Simulation summary

## BaNiS2 (#63)
r2SCAN results
elastic constant (C44): 16.2 GPa
elastic constant (C55): 22.1 GPa
elastic constant (C66): 31.6 GPa

## Zr2TeSe3 (#12)
r2SCAN+rVV10 results
elastic constant (C46): -10.0 GPa

## Fe2TeS3 (#6)
r2SCAN results
elastic constant (C11): 112 GPa
elastic constant (C12): 36.3 GPa
elastic constant (C13): 41.6 GPa
elastic constant (C22): 101 GPa
elastic constant (C23): 31.9 GPa
elastic constant (C33): 122 GPa

## Pt2InBi (#187)
r2SCAN results
elastic constant (C11): 161 GPa
elastic constant (C12): 115 GPa
elastic constant (C13): 84.4 GPa
elastic constant (C33): 253 GPa
elastic constant (C44): 50.7 GPa